Calculated properties

crystal & space group & case & method & remark & result \\
\hline
indium monofluoride & #129 & - & rVV10 & - & highest zone-center phonon frequency of the computed cell 233.8 cm^-1 \\
LiNbRhTl & #216 & - & PET-OMat-S (machine-learned potential) & - & polycrystalline longitudinal sound velocity 4.393 km s⁻¹; transverse elastic wave velocity in the polycrystal 2.243 km s⁻¹; Debye temperature from elastic constants 294.3 K \\
PbSnSe$_{2}$ & #123 & +1.6% (001) biaxial strain, out-of-plane dimension fixed & LDA & without LO-TO splitting & ω$_{max}$(Γ) 104 cm^-1 \\
hafnium monosilicide & #63 & in the unit cell of TiSi & HSE06 & - & calculated energy band gap 0.00 eV \\
Zr$_{2}$Ti$_{3}$VO$_{2}$ & #44 & uniaxial strain ε = -1.2% along [010] & r2SCAN & - & a-axis lattice constant 4.640 angstrom; unit-cell parameter b 5.894 angstrom; c-axis length 8.354 angstrom; theoretical density 5.945 g/cm³; mean nearest-neighbor separation 2.129 angstrom; minimum distance from Zr to its nearest neighbors 2.320 angstrom \\
TaPdS$_{2}$ & #187 & in the unit cell of VPdS$_{2}$ & AM05 & - & DOS within ~0.2 eV of E$_{F}$ 0.401 states/eV per atom; mean Fermi speed 4.297 10⁵ m/s \\
LaNiCu$_{2}$ & #160 & - & WC & - & formation energy -0.12 eV per atom \\
Al$_{4}$GeHfO$_{10}$ & #38 & at a pressure of 10 GPa & HSE06 & - & atomic volume 10.0 Å³ per atom \\
MgLu2SiO6 & R-3 & - & HSE06+BSE & - & n(589 nm) with excitonic effects 2.058 \\
Cu$_{5}$InF$_{8}$ & #82 & - & vdW-DF2 & doubtful: it relaxed to a cell whose proportions differ from the given one's by over 8% & formation energy -1.68 eV per atom \\
Ti$_{2}$Pd$_{2}$GeSi & #160 & -1.2% equibiaxial strain in (0001) & PBEsol & doubtful & relative permittivity ε$_{r}$ (electronic contribution, averaged over directions) 20.90; polarization-averaged long-wavelength refractive index 4.572 \\
Ti$_{3}$Ag & #194 & - & EAM (force field) & doubtful: the cell and its end members may not have kept one structure & alloy formation energy referenced to the P63/mmc phases of titanium and silver 3.154 meV atom⁻¹ \\
BaSrAuP & #216 & - & r2SCAN & - & incompressibility 45 GPa \\
ordered SiSe$_{1.5}$S$_{0.5}$ & #5 & - & PBEsol & - & effective mass of electrons 0.48 m_0 \\
InGaAlN3 & Cm & +1.6% biaxial strain in the (010) plane & DD-RSH-CAM & - & calculated E$_{g}$ (direct) 2.427 eV \\
ordered GaP$_{0.6}$Sb$_{0.4}$ & #160 & uniaxial strain ε = -0.8% along [11$\bar{2}$0] & PBEsol & without LO-TO splitting & ω$_{max}$(Γ) 356 cm^-1 \\